{"compound": "trigonal Hf6C5N", "space_group": "P-3m1", "method": "PW91", "theoretical bandgap [eV]": 0.00}
{"compound": "tetragonal ReMn5Pt2", "space_group": "P4/mmm", "system": "(001) plane strained biaxially by -3%", "method": "LDA", "theoretical bandgap [eV]": 0.00}
{"compound": "W2MoReSe8", "space_group": "P3m1", "system": "at 8 GPa", "method": "PBE+D3(BJ)", "theoretical bandgap [eV]": 0.00}
{"compound": "CdZnS2", "space_group": "P-4m2", "system": "-0.5% biaxial strain in the (110) plane", "method": "HSE06@PBE", "theoretical bandgap [eV]": 2.34}